Crystal, Symmetry, System, measured, Method, Remark, Result
Si6CGe5, Pm, "neutral silicon vacancy defect (v_Si) (site 2 of 6), 24-atom supercell", -, GFN1-xTB (tight binding), -, density of states N(E) averaged over approximately EF ± 0.4 eV 0.366 states/eV per atom
MgCd6S3Te4, R3m, "neutral cadmium vacancy defect (v_Cd) (site 3 of 6), 42-atom supercell", -, HISS, "doubtful: the moment doesn't fit the electron count, so bands are partly filled on this k-mesh", calculated widest band gap in the vicinity of the Fermi level 0.780 eV; calculated energy separation between the highest filled and lowest empty states 0.000 eV; net magnetic moment of the simulation cell (spin only) 1 μB; maximum spin magnetic moment on a single atom 0.146 μB
Hf2Sn, -, "film, in (001) orientation,, thickness of about 14 Å, with substitution of the outermost Hf by Zr", -, DFT-r2SCAN, -, work function 3.65 eV
Zr2BiAs, P63/mmc, "Pb substituting for Bi, 1 in 8", -, DFT (LDA), -, density of states N(E) averaged over approximately EF ± 0.4 eV 0.442 states/eV per atom
Ga15Al9Se12P2S10, Cm, two solute atoms far from each other, -, rVV10, -, pair association energy (negative favors association) -0.132 eV
Sc5Se4, I4/m, "phosphorus incorporated on the selenium sublattice (P_Se), 1 out of 12", -, DFT-r2SCAN, -, ΔE_sub 0.17 eV
Ag4CuIn, P3m1, "(11-20) surface, 8.8 Å film", -, DFT-r2SCAN, doubtful, density of states N(E) averaged over approximately EF ± 0.2 eV 0.397 states/eV per atom
Hf2Nb7C6, P1, -, -, HSE03, doubtful: it includes the strain energy of another functional's geometry, formation energy referenced to the R-3m phases of Hf3C2 and Nb3C2 -20.17 meV per atom
CsMg2Zn2As3, Pmmm, "lithium incorporated on the zinc sublattice (Li_Zn), 1 out of 8", -, DFT-HSE06, -, calculated widest band gap in the vicinity of the Fermi level 1.577 eV; calculated energy separation between the highest filled and lowest empty states 0.000 eV
stannite Cu2ZnSiTe4, I-42m, "Ag substituting for Zn, 1 in 4", -, PET-OMAD-S (machine-learned potential), -, ΔE_sub 0.65 eV
rock-salt neptunium antimonide, -, "(001) surface plane, d_slab = 15.3 Å", -, DFT-r2SCAN, -, calculated Eg 0.00 eV
Ga2Se3 (gallium(III) selenide), C2/m, "neutral interstitial selenium (Se_i), 30-atom supercell", "undoped Ga2Se3 (β, Cc): band gap 1.98 eV (300 K, indirect, optical absorption)", DD-r2SCANH, -, calculated widest band gap in the vicinity of the Fermi level 1.280 eV; calculated energy separation between the highest filled and lowest empty states 1.280 eV